Calculated properties

DD-r2SCANH with spin-orbit coupling gives Al2ZnTe4 (I-42m) a computed bandgap of 1.9 eV. HSE06 gives SrCu2O2 (I4/mmm) a computed bandgap of 2.8 eV. Experimentally, SrCu2O2 (phase not stated) has a band gap of 3.3 eV (approximate, p-type). GGA-PBE predicts that Ca4SrAs2Te (I4/mcm) has a magnetization M of 0.0 μ_B/atom. r²SCAN gives Ba2LaTi2O7 (I4/mmm) a V/N of 14 Å3/atom. GGA-PBE gives Al3Rh4Mn (Im-3m) a magnetization M of 0.0 μ_B/atom. r²SCAN gives NbAcRa2O6 (C2/m) a magnetization M of 0.0 μ_B/atom. r2SCAN+rVV10 predicts that In5S5Cl (P2_1/m) has a mass density of 4.88 g/cm3, an E_hull (compound itself excluded from the hull) of 0 meV/atom and a cohesive energy Ec of 3.53 eV atom⁻¹. r2SCAN+rVV10 predicts that Cd2P6O17 (P2_1/c) has a ΔEf of -2.2 eV atom⁻¹. r2SCANh predicts that WCs2O2F4 (C2/m) has a ΔEf of -2.8 eV atom⁻¹. r²SCAN gives MgI2O8 (C2/c) a mass density of 4.94 g/cm3, an E_hull (compound itself excluded from the hull) of 187 meV/atom and a cohesive energy Ec of 3.07 eV atom⁻¹. r2SCAN+rVV10 predicts that NbCsI6 (F-43m) has a magnetization M of 0.0 μ_B/atom. r²SCAN predicts that CoNi3Zn2P2 (Pm) has a ΔEf of -0.3 eV atom⁻¹. GW (G0W0@r2SCAN) predicts that PdTeS (P2_1) (start: r²SCAN) has a computed bandgap of 1.1 eV. r2SCAN linear response gives Ni3Se2S (Cmcm) a linear-response magnon bandwidth W of 321 meV, a Curie-Weiss temperature from linear response of -546 K and a linear-response magnon speed of 108.6 km s⁻¹. r2SCAN+D4 predicts that BPH3F5 (R3m) has a ΔEf of -1.9 eV atom⁻¹. r2SCAN+rVV10 predicts that HgBiCsTe3 (Cmcm) has a ΔEf of -0.6 eV atom⁻¹. r2SCAN+U gives Rb2FeO5P (Cc) a mass density of 3.45 g/cm3 and an E_hull (compound itself excluded from the hull) of 18 meV/atom. r²SCAN predicts that Ni4Th4Si7 (Cmcm) has a magnetization M of 0.0 μ_B/atom. r2SCAN+rVV10 predicts that Ti2CsO3N (P-1) has a ΔEf of -2.7 eV atom⁻¹. r²SCAN gives BeLiPO4 (I2_12_12_1) a magnetization M of 0.0 μ_B/atom. r²SCAN gives MnFe2IrO8 (Imm2) a V/N of 10 Å3/atom. r²SCAN predicts that Au7Li (Im-3m) has a computed bandgap of 0.0 eV. r²SCAN gives Sc4EuS5 (R-3m) (remark: the magnetic order is undecided) a magnetization M of 0.0 μ_B/atom. r²SCAN predicts that Eu4Be3Si3F2 (R3m) (remark: the magnetic order is undecided) has a largest site-resolved magnetic moment of 6.75 μB, a magnetisation μ0M of 1.45 T, an abs(P(EF)) of 96 % and an E(lowest non-FM order) − E(FM) of 0.0 meV per magnetic atom.